Calculated properties

ScIrCoIn in F-43m was studied in PBEsol+SOC, where its density of electronic states g(E) within roughly 0.4 eV on either side of the Fermi level equals 0.457 states/eV per atom.
MgNi in P6<sub>3</sub>/mmc was studied in HSE06, where its density of electronic states g(E) within roughly 0.4 eV on either side of the Fermi level equals 0.434 states/eV per atom.
Within v2-sregTM, the neutral C vacancy (Vac<sub>C</sub>) (site 2 of 2) in V<sub>4</sub>C<sub>3</sub> in Cmmm (periodic cell with 28 atoms) is found to have a density of electronic states g(E) within roughly 0.4 eV on either side of the Fermi level of 0.643 states/eV per atom.
Pb at the Pd position (Pb<sub>Pd</sub>) in Ba<sub>6</sub>PdN in C2/m (16.7% Pb doping) was studied in HSE06, where its density of electronic states g(E) within roughly 0.4 eV on either side of the Fermi level equals 0.820 states/eV per atom.
LaCdIn<sub>2</sub>Al<sub>4</sub> in P4/mmm was studied in rSCAN, where its density of electronic states g(E) within roughly 0.4 eV on either side of the Fermi level equals 0.350 states/eV per atom.
Within optB88-vdW, In at the Mg position (In<sub>Mg</sub>) in MgRh<sub>2</sub> in Fd-3m (1 in every 8 substituted) is found to have a density of electronic states g(E) within roughly 0.4 eV on either side of the Fermi level of 1.009 states/eV per atom.
Within rev-vdW-DF2, Ti at the Ge position (Ti<sub>Ge</sub>) (site 1 of 2) in Pt<sub>2</sub>Ge in P31m (1 in every 9 substituted) is found to have a density of electronic states g(E) within roughly 0.4 eV on either side of the Fermi level of 0.265 states/eV per atom.
Within r²SCAN, a neutral Mn antisite on the As site (Mn<sub>As</sub>) in Sc<sub>3</sub>Zr<sub>3</sub>MnAs<sub>2</sub> in P31m (periodic cell with 27 atoms) is found to have a density of electronic states g(E) within roughly 0.4 eV on either side of the Fermi level of 0.924 states/eV per atom, a spin polarisation in the vicinity of the Fermi level of 8.65 %, a net spin magnetic moment per cell of 5.774 μ_B and a maximum spin magnetic moment on a single atom of 3.517 μ_B.
The neutral Au vacancy (V<sub>Au</sub>) in Ba<sub>2</sub>SrAu in P4/mmm (periodic cell with 32 atoms) was studied in HSE06, where its density of electronic states g(E) within roughly 0.4 eV on either side of the Fermi level equals 0.922 states/eV per atom.
Within r²SCAN, the neutral Cu vacancy (V<sub>Cu</sub>) in LaPdCuZn in R3m (periodic cell with 32 atoms) is found to have a density of electronic states g(E) within roughly 0.4 eV on either side of the Fermi level of 0.591 states/eV per atom.
Ba<sub>2</sub>Pd<sub>4</sub>SbBi<sub>3</sub> in C222 was studied in r²SCAN+SOC, where its density of electronic states g(E) within roughly 0.4 eV on either side of the Fermi level equals 0.513 states/eV per atom.
As at the S position (As<sub>S</sub>) (site 1 of 2) in UScS<sub>3</sub> in Cmcm (8.33% As doping) was studied in PBEsol, where its density of electronic states g(E) within roughly 0.4 eV on either side of the Fermi level equals 1.283 states/eV per atom, its spin polarisation in the vicinity of the Fermi level equals 82.08 %, its net spin magnetic moment per cell equals 9.321 μ_B and its maximum spin magnetic moment on a single atom equals 2.003 μ_B.